First-principles data

crystal & space group & system & experiment & theory & remark & theoretical band gap Eg [eV] \\
\hline
rock-salt SnTe & Fm-3m & - & band gap 0.18 eV (NaCl type, at L) & DFT (r2SCAN) & doubtful: the gap is so narrow that the bands may be crossed or inverted & 0.1 \\
InGa3AlP5 & R3m & - & - & HISS+SOC & - & 2.1 \\
Cd3Zn2Se2Te3 & R3m & +1.5% biaxial strain in the (0001) plane, other dimensions held & - & hybrid DFT (HSE06) & - & 1.2 \\
hexagonal ZrVN2 & P-6 & - & - & DFT (PBEsol) & - & 0.0 \\
hexagonal CaP & P-6m2 & - & - & revPBE0 & - & 1.7 \\
monoclinic Nb6C2ON3 & Cm & -2.4% (001) biaxial strain & - & hybrid DFT (HSE06) & - & 0.0 \\
cubic CoN & F-43m & P = 9 GPa & - & hybrid DFT (HSE06) & - & 0.0 \\
tetragonal SrAu2As2 & I4/mmm & in the SrPd2As2 lattice & - & hybrid DFT (HSE06) & - & 0.0 \\